Simulation summary

We ran ωB97M-V//ωB97X-D3(BJ) on gaseous VCpF⁻ (quintet, anion of: (cyclopentadienyl)fluorovanadium) (remark: the singlet is spin-contaminated, so the true gap may differ much; a ground state's spin is unsure; the ion is at best metastable) and found that its electronic energy of the singlet relative to the quintet is 0.33 eV.